DFT results

Crystal; Symmetry; Method; Result
Cu2V3SbP6O24; P1, No. 1; r²SCAN+U; "Cu 3d orbital occupancy per atom 9.4; centre of gravity of the occupied Cu 3d states with respect to the Fermi energy -2.32 eV; V 3d orbital occupancy per atom 3.0; centre of gravity of the occupied V 3d states with respect to the Fermi energy -2.94 eV; Sb 5s orbital occupancy per atom 0.6; centre of gravity of the occupied Sb 5s states with respect to the Fermi energy -12.45 eV"
Sc4AuSeS2; P2/m, No. 10; DFT (r2SCAN); "S 3p orbital occupancy per atom 4.8; centre of gravity of the occupied S 3p states with respect to the Fermi energy -5.42 eV"
Sr2Ag4Zn; P21/m; DFT (r2SCAN); "Ag 4d orbital occupancy per atom 9.9; centre of gravity of the occupied Ag 4d states with respect to the Fermi energy -5.00 eV; Zn 3d orbital occupancy per atom 10; centre of gravity of the occupied Zn 3d states with respect to the Fermi energy -7.34 eV"
Ca2MgPt4Ga3; P-4m2; DFT (r2SCAN); "Pt 5d orbital occupancy per atom 9.1; centre of gravity of the occupied Pt 5d states with respect to the Fermi energy -3.59 eV; Ga 4s orbital occupancy per atom 1.4; centre of gravity of the occupied Ga 4s states with respect to the Fermi energy -6.85 eV; Ga 4p orbital occupancy per atom 2.5; centre of gravity of the occupied Ga 4p states with respect to the Fermi energy -3.45 eV"
barium fluorozirconate; R-3m, No. 166; DFT (r2SCAN); "Ba 5p orbital occupancy per atom 6.0; band center ε_5p − E_VBM of occupied Ba states -8.47 eV; Zr 4d orbital occupancy per atom 1.5; band center ε_4d − E_VBM of occupied Zr states -2.48 eV; F 2p orbital occupancy per atom 5.6; band center ε_2p − E_VBM of occupied F states -1.41 eV"
Y2Zn7Ga intermetallic; P-4m2, No. 115; DFT (r2SCAN); "Ga 4p orbital occupancy per atom 3.3; centre of gravity of the occupied Ga 4p states with respect to the Fermi energy -3.00 eV"
MnRu5Ga6 intermetallic; Immm, No. 71; DFT (r2SCAN); "Mn 3d orbital occupancy per atom 5.6; centre of gravity of the occupied Mn 3d states with respect to the Fermi energy -2.98 eV; Ru 4d orbital occupancy per atom 7.5; centre of gravity of the occupied Ru 4d states with respect to the Fermi energy -2.20 eV; Ga 4s orbital occupancy per atom 1.0; centre of gravity of the occupied Ga 4s states with respect to the Fermi energy -7.60 eV"
Zr4PdCu3 intermetallic; Pmm2, No. 25; DFT (r2SCAN); "Zr 4d orbital occupancy per atom 3.1; centre of gravity of the occupied Zr 4d states with respect to the Fermi energy -1.94 eV; Pd 4d orbital occupancy per atom 9.1; centre of gravity of the occupied Pd 4d states with respect to the Fermi energy -4.13 eV; Cu 3d orbital occupancy per atom 9.6; centre of gravity of the occupied Cu 3d states with respect to the Fermi energy -3.58 eV"
Sc4PI5; C2/m; r²SCAN+rVV10; "Sc 3d orbital occupancy per atom 2.0; centre of gravity of the occupied Sc 3d states with respect to the Fermi energy -2.71 eV; P 3p orbital occupancy per atom 4.0; centre of gravity of the occupied P 3p states with respect to the Fermi energy -3.91 eV; I 5p orbital occupancy per atom 5.3; centre of gravity of the occupied I 5p states with respect to the Fermi energy -4.80 eV"
Ta2V3P2 (tantalum vanadium phosphide); C2/m, No. 12; DFT (r2SCAN); "Ta 5d orbital occupancy per atom 4.2; centre of gravity of the occupied Ta 5d states with respect to the Fermi energy -2.72 eV; V 3d orbital occupancy per atom 4.1; centre of gravity of the occupied V 3d states with respect to the Fermi energy -2.06 eV; P 3p orbital occupancy per atom 3.6; centre of gravity of the occupied P 3p states with respect to the Fermi energy -5.38 eV"
Ti6IrPt5 intermetallic; C2/m, No. 12; DFT (r2SCAN); "Ti 3d orbital occupancy per atom 2.9; centre of gravity of the occupied Ti 3d states with respect to the Fermi energy -2.20 eV; Ir 5d orbital occupancy per atom 8.0; centre of gravity of the occupied Ir 5d states with respect to the Fermi energy -3.25 eV; Pt 5d orbital occupancy per atom 8.9; centre of gravity of the occupied Pt 5d states with respect to the Fermi energy -4.22 eV"
LaCuZn3; Cmcm; DFT (r2SCAN); "La 5d orbital occupancy per atom 2.7; centre of gravity of the occupied La 5d states with respect to the Fermi energy -2.06 eV; La 4f orbital occupancy per atom 0.2; centre of gravity of the occupied La 4f states with respect to the Fermi energy -1.47 eV; Cu 3d orbital occupancy per atom 9.8; centre of gravity of the occupied Cu 3d states with respect to the Fermi energy -3.19 eV"
MgPt2AuO6 (magnesium platinum gold oxide); Cmmm, No. 65; DFT (r2SCAN); "Pt 5d orbital occupancy per atom 7.8; centre of gravity of the occupied Pt 5d states with respect to the Fermi energy -4.66 eV; Au 5d orbital occupancy per atom 8.8; centre of gravity of the occupied Au 5d states with respect to the Fermi energy -5.96 eV; O 2p orbital occupancy per atom 5.0; centre of gravity of the occupied O 2p states with respect to the Fermi energy -5.57 eV"
Y3NiB7 (yttrium nickel boride); Cmcm, No. 63; DFT (r2SCAN); "Y 4d orbital occupancy per atom 2.1; centre of gravity of the occupied Y 4d states with respect to the Fermi energy -3.18 eV; Ni 3d orbital occupancy per atom 8.6; centre of gravity of the occupied Ni 3d states with respect to the Fermi energy -2.94 eV; B 2p orbital occupancy per atom 2.5; centre of gravity of the occupied B 2p states with respect to the Fermi energy -4.04 eV"
LiAcZr2N4 (lithium actinium zirconium nitride); Cmcm, No. 63; DFT (r2SCAN); "N 2p orbital occupancy per atom 4.1; band center ε_2p − E_VBM of occupied N states -2.16 eV"
Ti2PtIn intermetallic; P4/mmm, No. 123; DFT (r2SCAN); "In 5p orbital occupancy per atom 2.6; centre of gravity of the occupied In 5p states with respect to the Fermi energy -3.18 eV"
RbTaB2O6; Pmn21; DFT (r2SCAN); "O 2p orbital occupancy per atom 4.9; band center ε_2p − E_VBM of occupied O states -2.66 eV"
TiMnCu4Al2 intermetallic; P4/mmm, No. 123; DFT (r2SCAN); "Ti 3d orbital occupancy per atom 3.1; centre of gravity of the occupied Ti 3d states with respect to the Fermi energy -2.11 eV; Mn 3d orbital occupancy per atom 5.6; centre of gravity of the occupied Mn 3d states with respect to the Fermi energy -3.17 eV; Cu 3d orbital occupancy per atom 9.7; centre of gravity of the occupied Cu 3d states with respect to the Fermi energy -3.78 eV"
Cs2Rb2HgSb2 (cesium rubidium mercury antimonide); R-3m, No. 166; r²SCAN+rVV10; "Sb 5s orbital occupancy per atom 1.8; band center ε_5s − E_VBM of occupied Sb states -7.99 eV; Sb 5p orbital occupancy per atom 4.6; band center ε_5p − E_VBM of occupied Sb states -0.79 eV"
In2GeS4; Pnma, No. 62; DFT (r2SCAN); "In 5s orbital occupancy per atom 0.9; band center ε_5s − E_VBM of occupied In states -6.67 eV; In 5p orbital occupancy per atom 1.5; Ge 4s orbital occupancy per atom 1.8; band center ε_4s − E_VBM of occupied Ge states -6.47 eV; Ge 4p orbital occupancy per atom 1.8"
HfZrC (hafnium zirconium carbide); C2/m, No. 12; DFT (r2SCAN); "Hf 5d orbital occupancy per atom 2.8; centre of gravity of the occupied Hf 5d states with respect to the Fermi energy -2.22 eV; Zr 4d orbital occupancy per atom 2.9; centre of gravity of the occupied Zr 4d states with respect to the Fermi energy -2.07 eV; C 2p orbital occupancy per atom 3.3; centre of gravity of the occupied C 2p states with respect to the Fermi energy -3.29 eV"
Tb10Mn13C18 (terbium manganese carbide); I-43m, No. 217; DFT (r2SCAN); "Tb 5d orbital occupancy per atom 2.1; Mn 3d orbital occupancy per atom 5.7; centre of gravity of the occupied Mn 3d states with respect to the Fermi energy -2.86 eV; C 2p orbital occupancy per atom 3.3; centre of gravity of the occupied C 2p states with respect to the Fermi energy -3.84 eV"
NiAu3Bi8 intermetallic; R-3, No. 148; r²SCAN+rVV10; "Bi 6p orbital occupancy per atom 3.2; centre of gravity of the occupied Bi 6p states with respect to the Fermi energy -2.95 eV"
V2NiPd6 intermetallic; Fmmm, No. 69; DFT (r2SCAN); "V 3d orbital occupancy per atom 3.7; centre of gravity of the occupied V 3d states with respect to the Fermi energy -2.31 eV; Ni 3d orbital occupancy per atom 8.8; centre of gravity of the occupied Ni 3d states with respect to the Fermi energy -1.74 eV; Pd 4d orbital occupancy per atom 9.3; centre of gravity of the occupied Pd 4d states with respect to the Fermi energy -3.30 eV"
Sc6CrGa2 intermetallic; P-62m, No. 189; DFT (r2SCAN); "Sc 3d orbital occupancy per atom 1.8; centre of gravity of the occupied Sc 3d states with respect to the Fermi energy -1.31 eV; Cr 3d orbital occupancy per atom 5.0; centre of gravity of the occupied Cr 3d states with respect to the Fermi energy -2.14 eV; Ga 4s orbital occupancy per atom 1.3; centre of gravity of the occupied Ga 4s states with respect to the Fermi energy -6.28 eV"
ZnVSiO5; P-1; r²SCAN+U; "Zn 3d orbital occupancy per atom 9.9; band center ε_3d − E_VBM of occupied Zn states -5.38 eV; V 3d orbital occupancy per atom 2.9; band center ε_3d − E_VBM of occupied V states -3.45 eV; Si 3p orbital occupancy per atom 0.9; band center ε_3p − E_VBM of occupied Si states -5.46 eV"
MgNi3 intermetallic; R-3m, No. 166; DFT (r2SCAN); "Ni 3d orbital occupancy per atom 8.9; centre of gravity of the occupied Ni 3d states with respect to the Fermi energy -1.98 eV"
La2Pt3AuAs4 (lanthanum platinum gold arsenide); P-4m2, No. 115; DFT (r2SCAN); "Au 5d orbital occupancy per atom 9.4; centre of gravity of the occupied Au 5d states with respect to the Fermi energy -5.29 eV; As 4s orbital occupancy per atom 1.6; centre of gravity of the occupied As 4s states with respect to the Fermi energy -11.80 eV; As 4p orbital occupancy per atom 3.5; centre of gravity of the occupied As 4p states with respect to the Fermi energy -4.45 eV"
NaTlPtO4; Imma; DFT (r2SCAN); "Tl 6s orbital occupancy per atom 0.9; band center ε_6s − E_VBM of occupied Tl states -5.40 eV; Tl 6p orbital occupancy per atom 0.7; band center ε_6p − E_VBM of occupied Tl states -3.83 eV; Pt 5d orbital occupancy per atom 7.6; band center ε_5d − E_VBM of occupied Pt states -3.73 eV"
ZrScPTe; R3m, No. 160; DFT (r2SCAN); "Te 5s orbital occupancy per atom 1.7; centre of gravity of the occupied Te 5s states with respect to the Fermi energy -12.33 eV; Te 5p orbital occupancy per atom 4.5; centre of gravity of the occupied Te 5p states with respect to the Fermi energy -3.95 eV"
Y5Ru4Sn intermetallic; P4/mmm, No. 123; DFT (r2SCAN); "Sn 5p orbital occupancy per atom 2.8; centre of gravity of the occupied Sn 5p states with respect to the Fermi energy -2.52 eV"
Sr2Pt4GaAs3 (strontium platinum gallium arsenide); P-4m2, No. 115; DFT (r2SCAN); "Pt 5d orbital occupancy per atom 9.0; centre of gravity of the occupied Pt 5d states with respect to the Fermi energy -3.64 eV; Ga 4s orbital occupancy per atom 1.4; centre of gravity of the occupied Ga 4s states with respect to the Fermi energy -6.73 eV; Ga 4p orbital occupancy per atom 2.2; centre of gravity of the occupied Ga 4p states with respect to the Fermi energy -3.46 eV"